{"compound": "cubic nickel", "space_group": "#225", "system": "step edge parallel to [010] between (100) terraces, non-reconstructed (701) vicinal slab, 1 ML step height, 12.1 Å terrace width", "method": "LDA on rescaled PBEsol geometries", "remark": "the same calculation in r2SCAN+rVV10 missed its lab check", "energy to form one repeat length of step edge [meV]": 424, "ledge energy per unit length [meV/Å]": 123.9}